DFT results

Q: What does ωB97M-V//ωB97X-D3(BJ) give for the gas-phase dissociative ionization e⁻ + Ti(NMe2)(OH)2 → Ti(OH)2 + NMe2⁺ + 2 e⁻ (remark: not checked against measurements; unsure, as CCSD(T) disagrees; a ground state's spin is unsure; the ion is taken intact, though it has a lower isomer)?
A: The thermodynamic energy threshold E_thr at 0 K is 12.29 eV.

Task: estimate the HSE06-D3(BJ)//r2SCAN+rVV10 result for the etch step (*O)2SiF2 + HF(g) → (*O)SiF3 + *OH (HF breaking the Si-O back bond, with a neighbouring group of the surface as the proton's relay) on hydroxylated (0001) surface of α-quartz SiO2 with 9.7 geminal silanol groups nm⁻² (1.44 nm² surface cell) (remark: r2SCAN+rVV10 missed its lab check on barriers; a higher saddle may lie on the way; the saddle covers only a later part of the step).
Answer: activation barrier relative to the adsorbed state 1.18 eV and transition state energy with respect to the separated reactants 0.66 eV

Task: estimate the r²SCAN result for an H atom (neighbours Ga at 1.63 Å (which has 3 O), Zn at 1.85 Å (3 O); nearest O at 2.71 and 2.78 Å) at an O vacancy holding one H (charge +1; as H on metal; the missing O was bonded to 2 Ga and 1 Zn; nearest metals Ga at 1.8 Å, Zn at 2.0 Å, Ga at 2.8 Å, Zn at 3.2 Å and In at 3.3 Å) in amorphous InGaZnO4 (remark: such values missed their lab check, which had only other elements; a learned potential made the glass).
Answer: C_Q (e²qQ/h) of ²H 0.069 MHz and asymmetry parameter of the nuclear quadrupole interaction 0.22

Task: estimate the RPBE//r2SCAN+rVV10 result for the reaction Al* + 3 F* + CH4(g) → Al vacancy + AlF2(CH3)(g) + HF(g) at a top Al atom (originally bonded to 5 F) on α-AlF3(11-20) (1.39 nm² surface cell) (remark: r2SCAN+rVV10 missed its lab check on which materials etch).
Answer: overall reaction energy per removed atom 3.87 eV

Q: What does ωB97M-V//ωB97X-D3(BJ) give for the gas-phase dissociative ionization e⁻ + SnHBr2 → SnBr2 + H⁺ + 2 e⁻ (remark: not checked against measurements)?
A: The thermodynamic energy threshold E_thr at 0 K is 14.57 eV.

Q: What does a collision-limit estimate on ωB97M(2)//PBE0-D3(BJ) give for the gas-phase reaction Zn(NEtMe)2 → Zn(NEtMe) + NEtMe (remark: not checked against measurements)?
A: The log10 of an upper bound on the high-pressure rate constant in s⁻¹ at 200 °C is -13.5, the log10 of an upper bound on the high-pressure rate constant in s⁻¹ at 300 °C is -7.6 and the log10 of an upper bound on the high-pressure rate constant in s⁻¹ at 400 °C is -3.4.

Task: estimate the r²SCAN result for a suspended (110)-oriented film, 1.05 nm in thickness, of ruthenium monoaluminide (space group Pm-3m) (slab of 5 atomic layers, ordered O adlayer (7.9 atoms/nm²) on the top surface) (remark: not checked against measurements; magnetic here, unlike the bulk, perhaps spuriously).
Answer: E_ads per O atom (vs. ½ O2, negative = exothermic, ZPE excluded) -3.28 eV

Task: estimate the r2SCAN on HSE06 geometries result for Cu_i in zinc-blende SiGe (an ordered alloy, charge 0, spin 1/2, about Td symmetry, nucleus: Ge with 4 Si at 2.40 to 2.43 Å and 1 Cu at 2.80 Å, 2.8 Å from the atom with the most spin, mean of 6 alike) (remark: probably depends on the cell's size).
Answer: integrated spin magnetization in the atom's Voronoi volume 0.008 electrons

Q: What does optB88-vdW//r2SCAN+rVV10 give for the reaction Ru(tmm)(CO)3 → Ru(tmm)(CO)2* + CO* (Ru(tmm)(CO)3 = tricarbonyl(trimethylenemethane)ruthenium) at a full inhibitor layer of ethanol (bound by EtOH → C2H5O* + ½ H2; 5.7 per nm²) on pristine Ru(0001) (1.57 nm² supercell) (remark: not checked against measurements; the inhibitors move aside, over an unknown barrier; the top may be a constrained point on the way into the layer)?
A: The ETS relative to the separated reactants is 1.60 eV and the transition-state destabilization by the inhibitor (positive if raised), inhibited minus uninhibited surface at their respective best sites is 4.75 eV.

Task: estimate the r²SCAN result for P on Ga's site in zinc-blende GaAs (space group F-43m) (in its lowest form at each charge) (remark: the same atoms are lower as another defect).
Answer: P_min (q = 0), lowest principal value of the elastic dipole tensor Pij (P > 0 for expansion) -2.6 eV, median of the three elastic dipole tensor eigenvalues for the defect with charge 0 (positive when the crystal tends to expand) -2.6 eV and largest eigenvalue of the defect force-dipole tensor at charge 0 (positive when the defect expands the lattice) 5.5 eV

Q: What does a collision-limit estimate on ωB97M(2)//PBE0-D3(BJ) give for the gas-phase reaction GaCl2(OtBu) → GaCl(OtBu) + Cl (remark: not checked against measurements)?
A: The log10 of an upper bound on the high-pressure rate constant in s⁻¹ at 200 °C is -28.2, the log10 of an upper bound on the high-pressure rate constant in s⁻¹ at 300 °C is -20.3 and the log10 of an upper bound on the high-pressure rate constant in s⁻¹ at 400 °C is -14.7.

Task: estimate the PBEsol result for polar orthorhombic HfO2 (space group 29) with a cation-site Sn fraction of 3.12% (relaxed lattice parameters and positions (zero stress), one Hf31SnO64 SQS, no configurational averaging) (remark: not checked against measurements).
Answer: ε∞ (mean) 5.14

Task: estimate the B3LYP-D4/C-PCM result for the transition state in the aqueous cleavage of the Si-O bond of Si(CH3)3-OH (a cluster model of a low-k organosilicate) by HF2⁻ (3 further explicit waters, etchant at 1 mol/L, direct path with no adduct; at this point: Si-F forms, Si-O breaks and H transfer).
Answer: Si(central)–O(leaving) bond length 1.796 Å, abs(ν_imag) 122 cm⁻¹, Si···F distance for the bond being formed 2.373 Å and attack angle relative to the bond to the leaving group 175 degrees

Task: estimate the PBE0-D3(BJ)//ωB97X-D3(BJ) result for gaseous PH2(OEt) (name: ethoxyphosphine) (remark: not checked against measurements).
Answer: vertical ionisation energy (VIE) 9.73 eV and IE_ad 8.60 eV

Task: estimate the r²SCAN result for Cl-doped amorphous In-Zn-O (one Cl_O, In:Zn = 1:2) (site: O, original coordination: 2 Zn (1.96, 2.03 Å) + 2 In (2.06, 2.46 Å), Fermi level: CBM, reference states: ½Cl2 and ½O2) (remark: a learned potential made the glass; not checked against measurements; one site in one model; a lower form of another sort isn't counted).
Answer: ΔEf (charge +1) 0.82 eV

Task: estimate the rev-vdW-DF2 result for SiH2N(C(CH3)(NCH(CH3)2))(CH(CH3)2) on Cu(111).
Answer: net Bader charge of the adsorbate -0.01 e, ΔΦ_ads at an area of 1.41 nm² per adsorbate -1.09 eV and maximum harmonic vibrational wavenumber of the adsorbate 3099 cm⁻¹

Task: estimate the HSE06 result for Y_La in hexagonal lanthanum sesquioxide (N↑ − N↓ equivalent to 1 μB at q = +1 and 0 μB at q = 0) (remark: from an extrapolated curve; such values missed their lab check).
Answer: lattice relaxation energy in charge state +1, starting from the relaxed structure of charge state 0 0.95 eV and HR factor, q = +1, starting at the q = 0 geometry 38

Task: estimate the LAK + Boltzmann transport with a constant relaxation time result for CaGaGe (space group P63/mmc) (r2SCAN structure) (remark: the same calculation in r2SCAN missed its lab check on Hall coefficients for a constant mean free path; the mean Hall coefficient's sign depends on the scattering that is assumed; so anisotropic that a polycrystal's value can lie far from the mean).
Answer: ordinary Hall coefficient for B ∥ a and ωcτ ≪ 1 at 295 K (RH < 0 for electrons) 3.48 ×10⁻¹⁰ m³/C, ordinary weak-field Hall coefficient at 295 K with the field along the c axis (negative for electron-like carriers) 23.7 ×10⁻¹⁰ m³/C and orientationally averaged weak-field ordinary Hall coefficient at 295 K 10.2 ×10⁻¹⁰ m³/C

Task: estimate the r2SCAN+rVV10 result for the etch step (*Si)2(*SiCl)SiCl + HCl(g) → (*Si)2SiCl2 + *SiHCl (HCl breaking the Si-Si dimer bond) on Si(100) 2×1 with both atoms of every dimer bearing one Cl (1.18 nm² surface cell) (remark: this method missed its lab check on barriers; a lower path may exist).
Answer: activation barrier relative to the adsorbed state 1.67 eV, transition state energy with respect to the separated reactants 1.51 eV, reverse activation energy 1.62 eV and maximum energy climb along the reaction path, from any state to a later one 1.67 eV

Q: What does r²SCAN give for SiGe (F-43m) with Bi on 1.56% of the Ge sites (3.7×10²⁰ cm⁻³) (ordered alloy, periodic array of neutral dopants, at the undoped r2SCAN lattice, no spin-orbit coupling) (remark: not checked against measurements)?
A: The doping-induced valence band edge shift (aligned at the host cores) is -0.015 eV, the fraction of spectral weight preserved at the valence band edge is 100 %, the Bi-projected weight of the valence-band edge is 1.1 %, the ΔE_CBM (doped minus undoped, host cores aligned) is -0.043 eV, the remaining spectral weight at the bottom of the conduction band is 95 % and the bismuth character of the conduction band edge is 3.3 %.

Q: What does transition-state theory on HSE06-D3(BJ)//r2SCAN+rVV10 give for the reaction Ru(PhEt)(Et-chd·H)* + H2 → Ru(Et-chd·H)(H2)* + PhEt (with the co-reactant's H-H bond parted) on amorphous TiO2 with 4.1 OH per nm², carrying the product of O-H* + Ru(PhEt)(Et-chd) → O-Ru(PhEt)(Et-chd·H)* (1.46 nm² cell, gas at 10 Pa) (remark: not checked against measurements; a lower path may exist; from a constrained structure, not a true saddle; one patch of a glass that a learned potential made; the precursor's own reaction is doubtful; with estimated vibrations)?
A: The kB T² d ln k/dT for the reaction from the adsorbed state at 250 °C is 0.41 eV, the base-10 logarithm of the unimolecular rate constant from the adsorbed state in s⁻¹ at 250 °C is 7.6 and the decadic logarithm of the reaction probability per incident molecule at 250 °C is -6.2.

Task: estimate the r2SCAN+rVV10 result for the reaction O-H* + RuO4 → O-RuO3(OH)* on amorphous Al2O3 with 7.2×10¹⁴ OH/cm² (1.11 nm² supercell) (remark: this method missed its lab check on barriers; includes a surface proton's move; one patch of a glass that a learned potential made; other bonds change too; the slab has a lower form).
Answer: activation energy from the adsorbed state 1.33 eV

Task: estimate the HSE06 result for YGaI (space group P-3m1) (r2SCAN-optimized geometry) (remark: without dispersion, so weakly bound layers or chains may lie too far apart; its Fermi surface is small, so slight doping could change this greatly).
Answer: Sharvin conductance per unit area through the (0001) plane 0.0208 ×10¹⁵ S/m², Sharvin conductance per unit area through the (10-10) plane 0.0533 ×10¹⁵ S/m², Sharvin conductance per unit area through the (11-20) plane 0.0530 ×10¹⁵ S/m² and Sharvin conductance per unit area through the (10-11) plane 0.0523 ×10¹⁵ S/m²

Task: estimate the optB88-vdW//rev-vdW-DF2 result for Ni/Si-terminated NiSi(111) with adsorbed CCCCC (remark: the same calculation in rev-vdW-DF2 missed its lab check; the surface itself rearranges).
Answer: reaction energy of formation from gaseous CH4 and gaseous H2 9.34 eV